DFT results

r2SCAN predicts that the (010) surface of BeCd2SeTe2 (space group Imm2) (8.5 Å film) has an EA of 3.61 eV. N12-SX predicts that a Na3LiWO5(100) slab (space group P-1) (10.4 Å slab) has an EA of 0.86 eV. PBEsol gives Au_{Cu} in a sheet of Cu2CrS4 (1 out of 8) an EA of 5.05 eV. HSEsol gives a film, in (0001) orientation, of LaBr3 (approximately 11 Å thick) an EA of 2.71 eV. HSE06+D3 gives a 2D sheet of In2Ga2SSe3 (space group Pm) (1L nanosheet) (remark: doubtful) an EA of 4.04 eV. vdW-DF-C09 gives a film, in (11-20) orientation, of RbBS2 (thickness ≈ 8 Å, Cs substituted for the outermost Rb) an EA of 1.01 eV. HSE06 gives a CoAlF6(10-10) slab (space group R-3) (7.2 Å slab) an EA of 7.64 eV. r2SCAN+SOC predicts that a MgPb2Sn2S5(11-20) slab (space group R3m) (6.0 Å slab) has an EA of 4.03 eV. r2SCAN+D4 gives an α-BaCu2S2(001) slab (15.3 Å slab) an EA of 2.02 eV. PBEsol gives a KGdTe4(100) slab (space group P4/nbm) (10.1 Å slab) an EA of 4.00 eV. sX-LDA gives a 2D sheet of Hf2Pt2S3Se5 (space group Cm) (1L nanosheet) (remark: doubtful) an EA of 5.19 eV. HSE12s predicts that V_{W}^× in a sheet of WMoS2Te2 (cell size N_atoms = 36) (remark: doubtful) has an EA of 4.29 eV. Experiment gives MnO2 (β, P42/mnm) an electron affinity of 5.29 eV (pyrolytic, high vacuum after heat treatment). HISS predicts that an alpha-MnO2(110) slab (13.7 Å slab) (remark: not the ground state) has an EA of 6.95 eV. As measured, ZrO2 (phase not stated) has an electron affinity of 2.07 eV. HSE06 gives the (110) surface of ZrO2 (space group Pca21) (10.9 Å film) an EA of 1.42 eV. rMS-RPBEl predicts that a HgSb2(110) slab (space group I4_1/amd) (4.1 Å slab) has an EA of 3.46 eV. rev-vdW-DF2 gives a LiSnBr3(11-20) slab (space group R3c) (3.6 Å slab) an EA of 3.22 eV. HSE06 gives a MgCd3S3Se(11-20) slab (space group P3m1) (6.2 Å slab) an EA of 3.51 eV. HSE12s gives a CdAs2(100) slab (space group P2_1/c) (9.6 Å slab) an EA of 3.39 eV. r2SCAN+D3(BJ) predicts that a Cs2CdGeTe4(100) slab (space group I-42m) (4.5 Å slab) has an EA of 3.51 eV. MS1 predicts that the (100) surface of Cd2SnSiP4 (space group I-4) (11.5 Å film) has an EA of 3.95 eV. HSE06 predicts that a Ga5PAs3Sb(010) slab (space group Imm2) (4.0 Å slab) has an EA of 3.51 eV. AM05 gives a BaScCuTe3(001) slab (space group P2_1/m) (9.2 Å slab) an EA of 3.84 eV. HSE06 gives a film, in (10-10) orientation, of Li3LaAs2 (approximately 11 Å thick) an EA of 3.44 eV. LDA gives a sheet of CdAt2 (space group R-3m) (2 layers) an EA of 4.20 eV.